{"formula": "IrPt2S6", "sg": "C2/m", "case": "sheet, 1 layer", "xc": "rVV10", "ΔE_f [eV per atom]": -0.3}
{"formula": "Ge2Si7C3", "sg": "Cm", "xc": "PET-OMat-S (machine-learned potential)", "ΔE_f [eV per atom]": 0.3}
{"formula": "Au₃Al₂", "sg": "#62", "xc": "BLYP", "remark": "doubtful: it includes the strain energy of another functional's geometry", "ΔE_f [eV per atom]": -0.3}
{"formula": "Ge₄Sn₄SeS₃Te₄", "sg": "#6", "xc": "PET-OMAD-S (machine-learned potential)", "ΔE_f [eV per atom]": -0.3}
{"formula": "In5As2Sb3", "sg": "Imm2", "xc": "PBEsol+D3", "remark": "doubtful: it includes the strain energy of another functional's geometry", "ΔE_f [eV per atom]": -0.1}
{"formula": "Sc₂Te", "sg": "#12", "xc": "r²SCAN", "remark": "doubtful: it includes the strain energy of another functional's geometry", "ΔE_f [eV per atom]": -0.9}
{"formula": "La₃ZnIn₂", "sg": "#164", "xc": "DFT-LDA", "remark": "doubtful: it includes the strain energy of another functional's geometry", "ΔE_f [eV per atom]": -0.4}
{"formula": "Ba₅SrS₃I₆", "sg": "#8", "xc": "r2SCAN+D3(BJ)", "ΔE_f [eV per atom]": -2.3}
{"formula": "Sn₄SbP₂", "sg": "#166", "xc": "PET-OMAD-S (machine-learned potential)", "ΔE_f [eV per atom]": 0.0}
{"formula": "HfFeNiSi₂", "sg": "#119", "xc": "BEEF-vdW", "remark": "doubtful: it includes the strain energy of another functional's geometry", "ΔE_f [eV per atom]": -0.6}
{"formula": "Rb₃LuF₆", "sg": "#12", "xc": "GGA-PBEsol", "ΔE_f [eV per atom]": -3.3}
{"formula": "Ag₂SiSTe₂", "sg": "#36", "xc": "PET-OMAD-S (machine-learned potential)", "ΔE_f [eV per atom]": -0.1}
{"formula": "Ba₄Zn₂As₂BiSb", "sg": "#6", "xc": "SevenNet-0 (machine-learned potential)", "ΔE_f [eV per atom]": -0.9}
{"formula": "Ti₂CrAg", "sg": "#123", "xc": "DFT-LDA", "remark": "doubtful: it includes the strain energy of another functional's geometry", "ΔE_f [eV per atom]": 0.0}
{"formula": "MnFePt₆Ni", "sg": "#42", "xc": "HSE", "remark": "doubtful: it includes the strain energy of another functional's geometry", "ΔE_f [eV per atom]": -0.5}
{"formula": "CaHfO3", "sg": "R-3", "xc": "r2SCAN+D3(BJ)", "ΔE_f [eV per atom]": -3.7, "observed": "CaHfO3 (Pnma): formation enthalpy = -433 kcal/mol, or -3.755 eV/atom (298 K)"}